First-principles data

Within LAK + Landauer transport, H at an asymmetric GB (Σ75, misorientation angle 52.2°, planes (3 -4 0)/(2 -11 10)) in Mo (bcc) (lowest-energy configuration from the search, coverage 5.37 nm⁻²) (remark: the same calculation in r2SCAN missed its lab check on pure metals' clean boundaries; a lower structure may exist) is found to have an excess specific resistance relative to the clean boundary of 0.079 fΩ m², an area-specific resistance of 1.08 fΩ m², a mean probability of electron backscattering into the (3 -4 0) grain for incidence from that grain of 55.4 %, a mean probability of electron backscattering into the (2 -11 10) grain for incidence from that grain of 54.7 % and a Landauer–Büttiker conductance per unit area of 0.5108 ×10¹⁵ S/m².